Compound	Symmetry	Theory	Electronic DOS in a window of about ±0.4 eV centered on the Fermi energy [states/eV per atom]	Total-energy difference E − E(ordered I-42m) [meV atom⁻¹]
AlIn2Se4	P-42c	MS-PBEl	0.342	39.55